SevenNet-0 (machine-learned potential) predicts that Au2Co8TiSc (space group P-4m2, tetragonal) has an energy of mixing from TiCo4Au and ScCo4Au in the F-43m structure of 1.117 meV/atom.